Simulation summary

LiAl2Te3I (No. 8); r2SCAN+rVV10; magnetization M 0.0 Bohr magnetons per atom
Hf6CO (No. 163); r2SCAN+rVV10; magnetization M 0.0 Bohr magnetons per atom
Ca12ZrTi11(BO3)24 (P-1); r2SCAN; magnetization M 0.0 Bohr magnetons per atom
LaNiI (No. 194); r2SCAN+rVV10 (remark: the magnetic order is undecided); magnetization M 0.1 Bohr magnetons per atom
zirconium silicon telluride (ZrSiTe) (No. 129); r2SCAN+D4; magnetization M 0.0 Bohr magnetons per atom
W31Zn (No. 225); r2SCAN; magnetization M 0.0 Bohr magnetons per atom
Heusler MgNi2In (No. 225); r2SCAN; magnetization M 0.0 Bohr magnetons per atom
Cu3GeTe4 (No. 121); r2SCAN+rVV10; magnetization M 0.0 Bohr magnetons per atom
Nb4VSe8 (No. 194); r2SCAN (remark: the magnetic order is undecided); magnetization M 0.0 Bohr magnetons per atom
Eu4Sb2O (No. 139); r2SCAN+rVV10; magnetization M 4.0 Bohr magnetons per atom
CrNi6Cu (No. 123); r2SCAN (remark: the magnetic order is undecided); magnetization M 0.0 Bohr magnetons per atom
mu-Nb6Fe7 (No. 166); r2SCAN; magnetization M 0.0 Bohr magnetons per atom
Zn2Si2As3P (C2); r2SCAN+D4; magnetization M 0.0 Bohr magnetons per atom
LuBi3O6 (No. 148); HSE06; magnetization M 0.0 Bohr magnetons per atom
Tl2AgNbS4 (Fddd); r2SCAN+rVV10; magnetization M 0.0 Bohr magnetons per atom
Fe4Ti2O9 (C2/c); r2SCAN+U; magnetization M 0.0 Bohr magnetons per atom
YAlN2 (No. 33); r2SCAN; magnetization M 0.0 Bohr magnetons per atom
Sc3P2Te (No. 194); r2SCAN; magnetization M 0.0 Bohr magnetons per atom
PbZr4Se8 (No. 166); r2SCAN+rVV10; magnetization M 0.0 Bohr magnetons per atom
Hg2CdSe2S (No. 8); r2SCAN+rVV10; magnetization M 0.0 Bohr magnetons per atom
CuZn2AlS4 (No. 82); HSE06; magnetization M 0.0 Bohr magnetons per atom
ScW15Rh48 (Fmm2); r2SCAN; magnetization M 0.0 Bohr magnetons per atom
Cu4MnTe4 (No. 121); r2SCAN; magnetization M 0.4 Bohr magnetons per atom
K4Hf5O12 (P-3m1); HSE06; magnetization M 0.0 Bohr magnetons per atom
La5Zr3N8 (No. 166); r2SCAN; magnetization M 0.0 Bohr magnetons per atom
Na2Sn2Ge2O7 (No. 147); r2SCAN; magnetization M 0.0 Bohr magnetons per atom
ReGe53 (F-43m); r2SCAN; magnetization M 0.0 Bohr magnetons per atom
OsIn31P32 (No. 215); r2SCAN+rVV10; magnetization M 0.0 Bohr magnetons per atom
Ca2MnTaO6 (No. 11); r2SCAN+U; magnetization M 0.0 Bohr magnetons per atom
SrCaLaSbO6 (No. 2); r2SCAN; magnetization M 0.0 Bohr magnetons per atom
Ag4Ir3BS8O32 (C2/m); HSE06; magnetization M 0.0 Bohr magnetons per atom
Ta2MoRe (No. 225); r2SCAN; magnetization M 0.0 Bohr magnetons per atom